Computed values

According to r2SCAN+rVV10 with HSE06 band edges, Cmcm TiSi2(021) on P-3m1 CaI2(0001) (remark: this method failed a lab check: a barrier's change between two metals on one substrate) has an electron barrier height of 2.13 eV and a hole barrier height of 2.15 eV.
At the a dielectric-dependent hybrid + spin-orbit coupling level, the interface of AgNbO3 with PbHf0.5Ti0.5O3 grown on PbHf0.75Ge0.25O3(001) shows a valence band discontinuity ΔEv (positive if higher in AgNbO3) of -0.0113 eV, a calculated Eg(AgNbO3) of 2.20 eV and a calculated Eg(PbHf0.5Ti0.5O3) of 3.27 eV.
At the r2SCAN+rVV10 level, a film of R32 Ni3Se2(01-12) on P42/nmc ZrO2(001), lattice match 4 shows a closest atomic contact across the interface of 1.90 angstrom and an interface dipole barrier of 0.0411 eV.
At the r2SCAN+rVV10 level, a film of P63/mmc Ti2AlC(0001) on Fm-3m Cs2PtCl6(100), lattice match 2 (remark: this method failed a lab check: work of separation) shows a W_sep of 0.807 J m-2.